Simulation summary

## ScTlCl2F4 in C2/m, No. 12
PET-MAD-S 1.6 (machine-learned potential) results
cell volume per atom: 17.9 Å³ per atom

## MoBr6 in P-31m, No. 162, at 3 GPa
r2SCAN+D3(BJ) results
cell volume per atom: 25.7 Å³ per atom

## Y3Pd2Ga in P4/mmm
PET-OMat-S (machine-learned potential) results
cell volume per atom: 22.2 Å³ per atom

## BiCa2Sb2 in Immm, No. 71, -1.2% biaxial strain in the (100) plane
PET-MAD-S 1.6 (machine-learned potential) results
cell volume per atom: 30.1 Å³ per atom